DFT results

B2Al8P2Sb7As in Pm
functional: DFT-PBEsol
mixing energy relative to BAl4PSb4 and BAl4PAs4 in the R3m structure: -6.311 meV/atom

BAl4PSb2As2 in Pm
functional: LAK
remark: doubtful: it includes the strain energy of another functional's geometry
mixing energy relative to BAl4PSb4 and BAl4PAs4 in the R3m structure: 30.21 meV/atom